Computed values

## low-density amorphous InGaZnO₄ (5.53 g/cm³), O atom (bonded to 1 In, 1 Ga and 1 Zn; 3.38 Å from the defect) at an O vacancy (charge 0; the missing O was bonded to 1 In, 1 Ga and 1 Zn; nearest metals Zn at 1.4 Å, Ga at 1.7 Å, In at 1.9 Å, Zn at 2.8 Å and Zn at 3.4 Å)
DFT-r2SCAN results
remark: such values missed their lab check; a learned potential made the glass
quadrupole coupling C_Q of ¹⁷O: 5.24 MHz
field-gradient asymmetry η: 0.69